Simulation summary

compound & symmetry & functional & result \\
\hline
Ti2NiZn & Pmma & r2SCAN & average Bader volume per Ti atom 11.2 Å³; average Bader volume per Ni atom 17.2 Å³; average Bader volume per Zn atom 18.1 Å³ \\
CsIrTeO6 & Imma & r2SCAN & V$_{zz}$ at the Cs nucleus 1.96 ×10²¹ V/m²; EFG asymmetry (Cs) 0.76; magnitude of e²qQ/h at the Cs site 0.163 MHz; maximum cesium nuclear quadrupole resonance (NQR) frequency 0.033 MHz; V$_{zz}$ at the Te nucleus 12.0 ×10²¹ V/m²; EFG asymmetry (Te) 0.59 \\